First-principles data

- sapphire (aluminum oxide), Ge_Al, charge 0, spin 1/2, about C3 symmetry, nucleus: Al with 6 O at 1.84 to 1.99 Å, 3.46 Å from the atom with the most spin, mean of 3 alike: r2SCAN on HSE06 geometries (remark: this charge is never the stable one) quadrupole coupling eQVzz/h of ²⁷Al -3.07 MHz, net spin on the atom (in its Voronoi cell) 0.002 electrons